First-principles data

InGaZnO<sub>4</sub> quenched into the amorphous state at 270 K ps⁻¹, O atom (bonded to 1 Ga and 3 Zn; 3.77 Å from the defect) at an O vacancy holding one H (charge -1; as H on metal; the missing O was bonded to 2 In and 2 Ga; nearest metals Ga at 1.8 Å, Ga at 2.3 Å, In at 2.5 Å, Zn at 3.4 Å and In at 3.5 Å) by LAK on r²SCAN geometries (remark: such values missed their lab check; a learned potential made the glass; the structure isn't a minimum in HSE06; it may ionize in a larger cell; metals trap two of the electrons, and in HSE06 such forms are almost never as stable as charge +1; includes a lasting rearrangement of the glass) => quadrupole coupling C_Q of ¹⁷O 1.46 MHz